DFT results

| compound | space group | system | theory | remark | result |
|---|---|---|---|---|---|
| Cs2NaBiCl6 | Fm-3m | neutral Bi interstitial, 30-atom cell | DFT-HSE06 | doubtful | total spin magnetic moment of the cell 0.000 μB; largest local magnetic moment (spin contribution) 0.150 μB |
| Hf2N2O | C2/m | C substituting for N (next to 4 Hf and 1 N), 8.33% C | mBJ | - | total spin magnetic moment of the cell 1 μB; largest local magnetic moment (spin contribution) 0.300 μB |
| GeN2Sr | P21/c | neutral V_Ge defect, 32 atoms/cell | DFT-r2SCAN | - | total spin magnetic moment of the cell 4 μB; largest local magnetic moment (spin contribution) 0.794 μB |
| Ruddlesden-Popper Ba2O4Sn | - | Na_Ba defect, sublattice concentration 1/10 | r2SCAN+D3(BJ)-ATM | - | total spin magnetic moment of the cell 1 μB; largest local magnetic moment (spin contribution) 0.121 μB |
| C2CaN2S2 | P-1 | In_Ca defect, sublattice concentration 1/6 | DFT-r2SCAN | - | total spin magnetic moment of the cell 1 μB; largest local magnetic moment (spin contribution) 0.315 μB |
| AlGdO3 perovskite | - | Cd_Al defect, 12.5% Cd-doped | DFT-PBEsol | doubtful: the run may have ended in a false, metastable or unconverged electronic or spin state | total spin magnetic moment of the cell 57 μB |
| B3CsH3 | Fm-3m | neutral Cs_i defect, 28 atoms/cell | DFT-HSE06 | doubtful | total spin magnetic moment of the cell 0.500 μB; largest local magnetic moment (spin contribution) 0.016 μB |
| KAl2NbO6 | C2/c | neutral Nb vacancy, 40-atom cell | DFT-PBEsol | doubtful: the cell isn't fully relaxed | total spin magnetic moment of the cell 5 μB; largest local magnetic moment (spin contribution) 0.874 μB |
| AsKSe2 | Cc | I_Se defect (site 2 of 4), sublattice concentration 1/16 | mBEEF | - | total spin magnetic moment of the cell 1.004 μB; largest local magnetic moment (spin contribution) 0.245 μB |
| CoIn2O4 | Fd-3m | neutral V_Co defect, 28 atoms/cell | r2SCAN+rVV10 | - | total spin magnetic moment of the cell 11 μB; largest local magnetic moment (spin contribution) 2.953 μB |
| ordered Ga0.5Al0.5Se0.875S0.125 | P3m1 | neutral Se_Ga defect (site 3 of 4), 48 atoms/cell | rVV10 | doubtful: the moment doesn't fit the electron count, so bands are partly filled on this k-mesh | total spin magnetic moment of the cell 0.875 μB; largest local magnetic moment (spin contribution) 0.171 μB |
| Pt7Sn | Fm-3m | Ni substituting for Pt (next to 12 Pt), 1 in 28 | DFT-PBEsol | doubtful | total spin magnetic moment of the cell 2.14 μB |
| Y2Co2Ga | C2/m | Ge substituting for Ga, 1 in 6 | DFT-PBEsol | doubtful | total spin magnetic moment of the cell 3.628 μB |
| Li2O | P42/mnm | P_O defect, sublattice concentration 1/8 | DFT-PBEsol | doubtful: the moment doesn't fit the electron count, so bands are partly filled on this k-mesh | total spin magnetic moment of the cell 0.607 μB; largest local magnetic moment (spin contribution) 0.194 μB |
| O2Sc | C2/m | Zr_Sc defect, sublattice concentration 1/8 | DFT-PBEsol | - | total spin magnetic moment of the cell 1 μB; largest local magnetic moment (spin contribution) 0.211 μB |
| rock-salt OSr | Fm-3m | Bi_Sr defect, sublattice concentration 1/16 | TPSS | doubtful: the moment doesn't fit the electron count, so bands are partly filled on this k-mesh | total spin magnetic moment of the cell 0.778 μB; largest local magnetic moment (spin contribution) 0.026 μB |
| CdCl2SSn | Cmcm | Se_Cl defect, sublattice concentration 1/12 | rVV10 | - | total spin magnetic moment of the cell 1 μB; largest local magnetic moment (spin contribution) 0.285 μB |
| ordered Mg0.25Cd0.75S0.5Se0.5 | R3m | Bi_Mg defect, sublattice concentration 1/4 | DFT-r2SCAN | - | total spin magnetic moment of the cell 1 μB; largest local magnetic moment (spin contribution) 0.315 μB |
| CsHS | I4/m | Sb_S defect, sublattice concentration 1/8 | DFT-HSE06 | - | total spin magnetic moment of the cell 1 μB; largest local magnetic moment (spin contribution) 0.552 μB |
| brownmillerite Al2Ca2O5 | - | Zr_Al defect (4-fold site), sublattice concentration 1/8 | DFT-r2SCAN | - | total spin magnetic moment of the cell 1 μB; largest local magnetic moment (spin contribution) 0.208 μB |
| Cs2P2Ti | Ibam | vanadium-for-Ti substitution, sublattice concentration 1/6 | DFT-r2SCAN | - | total spin magnetic moment of the cell 1 μB; largest local magnetic moment (spin contribution) 0.831 μB |
| AgAl3As2Se2 | P-4m2 | Sn_As defect, sublattice concentration 1/8 | AM05 | doubtful | total spin magnetic moment of the cell 0.333 μB; largest local magnetic moment (spin contribution) 0.111 μB |
| AgAlS2 | P3m1 | Zr_Ag defect, sublattice concentration 1/9 | DFT-PBEsol | doubtful: the moment doesn't fit the electron count, so bands are partly filled on this k-mesh | total spin magnetic moment of the cell 0.522 μB; largest local magnetic moment (spin contribution) 0.162 μB |
| antifluorite Mg2Ge | Fm-3m | Au substituting for Mg, 1 in 16 | mBEEF | doubtful: the moment doesn't fit the electron count, so bands are partly filled on this k-mesh | total spin magnetic moment of the cell 0.778 μB; largest local magnetic moment (spin contribution) 0.063 μB |